First-principles data

At the optPBE-vdW level, intermetallic La2Co3Ir3Rh4 (Imm2, no. 44) (remark: doubtful: it includes the strain energy of another functional's geometry) shows a mixing enthalpy with respect to P6/mmm LaIr3Rh2 and P6/mmm LaCo3Rh2 of -8.463 meV atom⁻¹.